{"formula": "8-formula-unit SrZrO3 perovskite supercell with 1 Zn substituted for Zr and 2 La for Sr", "case": "lowest-energy configuration found, zero stress, space group P1, pseudocubic axes with a ≤ b ≤ c", "xc": "LDA", "remark": "not checked against measurements", "lattice constant a [Å]": 4.034, "lattice constant b [Å]": 4.047, "lattice constant c [Å]": 4.047, "volume per formula unit [Å³]": 66.05, "mean bond angle at the anions that join octahedra [degrees]": 152.4, "largest deviation of a cell angle from 90° [degrees]": 0.9}
{"formula": "reaction Al(CH3)2Cl* → Al(CH3)Cl* + CH3* on Al-terminated RuAl(100) precovered with 2.5 (EtCp) per nm²", "case": "surface cell area 1.61 nm²", "xc": "harmonic transition-state theory on RPBE//rev-vdW-DF2", "remark": "the barrier may be too high, as the path starts above the reactants' lowest state; the saddle has no imaginary mode on a rigid slab; the layer rearranges into a higher form than its reference, and a lower one may exist; the search may have missed a lower arrangement of the layer; may be too fast, as any rise to the separated fragments isn't counted; the reactant is unbound in this method, so this means little", "log10 of the forward rate constant in s⁻¹ (200 °C)": 1.2, "log10 of the forward rate constant in s⁻¹ (300 °C)": 3.2, "log10 of the forward rate constant in s⁻¹ (400 °C)": 4.6}